Calculated properties

Crystal & System & Method & Binding energy of occupied level 1 (counted from the highest, with levels of like energy grouped) [eV] & Binding energy of occupied level 2 (counted from the highest, with levels of like energy grouped) [eV] & Binding energy of occupied level 3 (counted from the highest, with levels of like energy grouped) [eV] & Binding energy of occupied level 4 (counted from the highest, with levels of like energy grouped) [eV] & Binding energy of occupied level 5 (counted from the highest, with levels of like energy grouped) [eV] & Binding energy of occupied level 6 (counted from the highest, with levels of like energy grouped) [eV] \\
\hline
gaseous BMe2(NEtMe) & name: (ethylmethylamino)dimethylborane & G0W0@ωB97X-D3(BJ)//ωB97X-D3(BJ) & 9.2 & 10.8 & 12.0 & 12.4 & 13.3 & 13.9 \\